{"compound": "Ti3HfCN3", "space_group": "I4mm", "method": "SG4", "density of states within about 0.2 eV of the Fermi energy [states/eV per atom]": 0.353}